Calculated properties

At the r²SCAN+rVV10 level, the band of the antisymmetric Mo-Cl stretch of Cl bonded to Mo (one mode per cell) at the reacting site after the step N-MoCl4* + NH3 → N-MoCl3(NH2)* + HCl (earlier: MoCl5 binds at N-H and loses Cl as HCl; one surface proton had also moved) on β-Si3N4(0001) with 6.0 NH2 and 6.0 NH per nm² (1.5 nm² cell) (remark: such values missed their lab check in r2SCAN+rVV10; the product may have lower forms; less sure, as it couples to atoms that were held) shows a harmonic vibrational frequency of 325 cm⁻¹ and a harmonic wavenumber with deuterium substituted for hydrogen of 324 cm⁻¹.

According to rev-vdW-DF2, the band of the antisymmetric C-H stretch of CH3 bonded to C (4 modes per cell) at the reacting site after the step O-SiMe3* + SiH2(NEt2)2 → O-SiH2(NEt2)* + SiMe3(NEt2) (earlier: SiMe3(NMe2) binds at O-H and loses NMe2 as HNMe2) on α-cristobalite SiO$_{2}$(101) slab bearing 4.9 single silanols (≡Si-OH) per square nanometer of surface (1.6 nm² surface cell) (remark: such values missed their lab check in r2SCAN+rVV10; the product may have lower forms) has an intensity-weighted ⟨ν̃_harm⟩ of 3012 cm⁻¹.